First-principles data

formula; symmetry; case; theory; remark; result; lab value
CuSi17As3; Pm, monoclinic; -; r2SCAN; -; ΔEf 0.03 eV per atom; -
Ba5SrPb2Ti3SnO18; Cm, monoclinic; -; r2SCAN; -; "volumetric mass density 6.91 g/cm3; cohesion energy 5.60 eV per atom"; -
Ba2BiInSe5; Pnma, orthorhombic; -; r2SCAN+rVV10; -; "volumetric mass density 5.87 g/cm3; formation energy ΔEcp relative to the most competing phases 49 meV atom⁻¹; cohesion energy 3.98 eV per atom"; Ba2BiInSe5 (Cmc21): density = 6.049 g/cm³ (single crystal, 293 K, X-ray density, single-crystal X-ray diffraction)
Cu2NiSn3S8; R-3m; -; r2SCAN+rVV10; -; magnetic moment 0.00 Bohr magnetons per atom; -
chalcopyrite Ga0.5Al0.5As; -; hydrogen interstitial (H_i); r2SCAN, against HSE06's band edges; -; "donor ionisation energy (EC − ED) 1.24 eV; acceptor level above the VBM 0.84 eV; depth of the defect's deepest level from the nearer band edge 0.84 eV; formation energy of interstitial H⁺ with the Fermi level at the valence band maximum 1.24 eV"; -
V18Te17; P-6m2; -; r2SCAN+rVV10; -; ΔEf -0.54 eV per atom; -
BiPaO4; I41/amd; (112) surface; r2SCAN; -; surface energy per unit area 0.64 J m-2; -
Re2O5; C2/c, monoclinic; non-spin-polarized; r2SCAN; -; ΔEf -1.65 eV per atom; -
LiCaCuSi; Pmmn, orthorhombic; -; r2SCAN; -; atomic volume 18.2 Å³/atom; -
Mo2Te3; C2/m, monoclinic; -; rev-vdW-DF2; -; atomic volume 24.6 Å³/atom; -
vaterite LuBO3; C2/c, monoclinic; -; r2SCAN; -; electronic part of the relative permittivity at the r²SCAN level 3.39; -
Mg9MnO10; Cmmm, orthorhombic; -; r2SCAN; -; atomic volume 9.5 Å³/atom; -
CoFe4Te4; Pmm2; -; r2SCAN; -; "volumetric mass density 6.58 g/cm3; cohesion energy 3.70 eV per atom"; -
GeNb3N4; P-3m1, trigonal; -; r2SCAN; -; atomic volume 11.1 Å³/atom; -
HgIn2Se3S; R-3m, rhombohedral; -; r2SCAN+rVV10; -; "modulus of elasticity in shear 18 GPa; modulus of elasticity in tension 50 GPa"; -
NaGa3Ge; P4/mmm; -; RPBE; relaxed again to a volume 10% larger than its try's; "DFT-RPBE adsorption energy E_ads of H 0.08 eV; RPBE Ead(OH) -0.34 eV; RPBE adsorption energy of H relative to that of OH 0.41 eV"; -